Calculated properties

| crystal | theory | remark | result |
|---|---|---|---|
| film of Fm3̄m Pd(111) on P6̄m2 InSe(0001) | r2SCAN+rVV10 | this method failed a lab check: work of separation | work of separation per unit area 1.10 J/m² |
| film of Fm3̄m Cs₂SnCl₆(111) on Pnma SrV₂O₆(100) | r2SCAN+rVV10 | - | work of separation per unit area 0.117 J/m²; shortest nearest-neighbor distance across the interface 3.11 angstrom; interface dipole potential step ΔV 0.0419 eV |
| film of Pa3̄ MgTe₂(100) on R3̄m MgCN₂(011̄2) | r2SCAN+rVV10 | - | work of separation per unit area 0.422 J/m²; shortest nearest-neighbor distance across the interface 2.25 angstrom; interface dipole potential step ΔV 1.14 eV |
| film of P6₃/mmc Mg(0001) on Fm3̄m NaF(100) | r2SCAN+rVV10 | this method failed a lab check: work of separation | work of separation per unit area 0.228 J/m² |
| film of I4/mmm SrO₂(001) on Pmc2₁ ScAlN₂(100) [wurtzite (11-20)], fit 2 | r2SCAN+rVV10 | - | work of separation per unit area 0.981 J/m²; shortest nearest-neighbor distance across the interface 1.55 angstrom; interface dipole potential step ΔV 0.143 eV |
| film of Cmcm NaAlF₄(010) on P6̄m2 InSe(0001) | r2SCAN+rVV10 | - | work of separation per unit area 0.235 J/m²; shortest nearest-neighbor distance across the interface 3.05 angstrom; interface dipole potential step ΔV -0.381 eV |
| F-43m LiAlSi(110) on P3m1 CuScS2(11-20) | r2SCAN+rVV10 | - | work of separation per unit area 0.915 J/m²; shortest nearest-neighbor distance across the interface 2.26 angstrom; interface dipole potential step ΔV -0.446 eV |
| film of P2₁2₁2₁ KAs(010) on I4₁/amd HfSiO₄(100) | r2SCAN+rVV10 | - | work of separation per unit area 0.400 J/m²; shortest nearest-neighbor distance across the interface 2.56 angstrom; interface dipole potential step ΔV -1.67 eV |
| film of Fm3̄m TiN(100) on P6₃/mmc Mo₂GaC(0001) | r2SCAN+rVV10 | - | work of separation per unit area 2.94 J/m²; shortest nearest-neighbor distance across the interface 2.24 angstrom; contact potential difference (CPD) -1.90 eV |
| Fm-3m PbS(100) on Fm-3m BaO(100) | r2SCAN+rVV10 | - | work of separation per unit area 0.588 J/m²; shortest nearest-neighbor distance across the interface 2.36 angstrom; interface dipole potential step ΔV 1.98 eV |
| P-3m1 HfS2(0001) on Pnma GeS(100) | r2SCAN+rVV10 | - | work of separation per unit area 0.312 J/m²; shortest nearest-neighbor distance across the interface 3.24 angstrom; interface dipole potential step ΔV 0.409 eV |
| film of Fm3̄m Pt(111) on Pm3̄m Ti₃AlC(100), fit 3 | r2SCAN+rVV10 | - | work of separation per unit area 5.17 J/m²; shortest nearest-neighbor distance across the interface 2.41 angstrom; contact potential difference (CPD) 2.01 eV |
| Pbcn Mo2C(101) on P4/mmm TiAl(110) | r2SCAN+rVV10 | - | work of separation per unit area 3.88 J/m²; shortest nearest-neighbor distance across the interface 2.03 angstrom; contact potential difference (CPD) 0.0980 eV |
| film of P2₁/m Ta₂Se₃(101̄) on Fm3̄m Cu(100), fit 2 | r2SCAN+rVV10 | - | work of separation per unit area 1.23 J/m²; shortest nearest-neighbor distance across the interface 2.36 angstrom; contact potential difference (CPD) -0.0507 eV |
| film of Pbcn W₂C(101) on I4/mmm La₂O₂Te(101) | r2SCAN+rVV10 | this method failed a lab check: work of separation | work of separation per unit area 1.90 J/m² |
| film of Pbam Ti₉Se₂(010) on P6₃mc AlN(101̄0) | r2SCAN+rVV10 | this method failed a lab check: work of separation | work of separation per unit area 1.84 J/m² |
| Cu(001) coating on rock salt-type TiN(001) | r2SCAN+rVV10 | - | interface separation energy 1.83 J/m²; work of adhesion W_ad (at most 2γ_metal) 1.83 J/m²; equilibrium wetting angle θ_eq 95.4 deg; film–substrate separation 2.34 angstrom |
| Pt(111) coating on HfO₂(1̄11) (baddeleyite type) | r2SCAN+rVV10 | this method failed a lab check: a work of adhesion's change between two substrates | interface separation energy 1.26 J/m²; work of adhesion W_ad (at most 2γ_metal) 1.26 J/m²; equilibrium wetting angle θ_eq 114 deg |
| film of Fm3̄m Pt(111) on P6₃/m Si₃N₄(0001) | r2SCAN+rVV10 | this method failed a lab check: work of separation | work of separation per unit area 3.27 J/m² |
| film of C2/m NbAs₂(001) on Fm3̄m GeTe(110) | r2SCAN+rVV10 | this method failed a lab check: work of separation | work of separation per unit area 1.84 J/m² |
| film of Fm3̄m Au(110) on F4̄3m CdS(110) | r2SCAN+rVV10 | this method failed a lab check: work of separation | work of separation per unit area 1.16 J/m² |
| film of Immm CsO(010) on P6₃/mmc MoSe₂(0001) | r2SCAN+rVV10 | - | work of separation per unit area 0.382 J/m²; shortest nearest-neighbor distance across the interface 3.24 angstrom; interface dipole potential step ΔV -1.82 eV |
| Fm-3m TiC(100) on C2/c LuNbO4(110) | r2SCAN+rVV10 | this method failed a lab check: work of separation | work of separation per unit area 0.967 J/m² |
| film of Pnma NiSi(001) on Fdd2 Ba₃P₄(010), fit 2 | r2SCAN+rVV10 | this method failed a lab check: work of separation | work of separation per unit area 1.22 J/m² |
| film of P6₃mc BeO(101̄0) on R3̄ CrI₃(0001) | r2SCAN+rVV10 | - | work of separation per unit area 0.287 J/m²; shortest nearest-neighbor distance across the interface 3.25 angstrom; interface dipole potential step ΔV 0.0580 eV |
| film of Pnma Ir₃Si₄(100) on Pm3̄m RuAl(100), fit 2 | r2SCAN+rVV10 | - | work of separation per unit area 5.84 J/m²; shortest nearest-neighbor distance across the interface 2.29 angstrom; contact potential difference (CPD) -0.144 eV |
| film of Pnma NiSi(001) on P3̄1m CdAs₂O₆(101̄0) | r2SCAN+rVV10 | this method failed a lab check: work of separation | work of separation per unit area 2.81 J/m² |
| film of P6₃mc ZnO(112̄0) on P3̄m1 Ba₅Nb₄O₁₅(0001) | r2SCAN+rVV10 | - | work of separation per unit area 0.869 J/m²; shortest nearest-neighbor distance across the interface 2.04 angstrom; interface dipole potential step ΔV 2.22 eV |
| film of Fm3̄m Al(110) on Pm3̄n Mo₃Si(110) | r2SCAN+rVV10 | - | work of separation per unit area 4.46 J/m²; shortest nearest-neighbor distance across the interface 2.55 angstrom; contact potential difference (CPD) 0.350 eV |
| film of P6₃/mmc La(0001) on P3̄m1 SrMg₂Sb₂(0001) | r2SCAN+rVV10 | this method failed a lab check: work of separation | work of separation per unit area 1.53 J/m² |
| film of P4₂/nmc ZrO₂(001) on I4/mmm Rb₂HgO₂(001) | r2SCAN+rVV10 | - | work of separation per unit area 0.211 J/m²; shortest nearest-neighbor distance across the interface 3.01 angstrom; interface dipole potential step ΔV 0.642 eV |
| film of Pbam PbZrO₃(001) on P6₃/mmc YCuO₂(112̄0) | r2SCAN+rVV10 | - | work of separation per unit area 1.85 J/m²; shortest nearest-neighbor distance across the interface 2.24 angstrom; interface dipole potential step ΔV 0.0766 eV |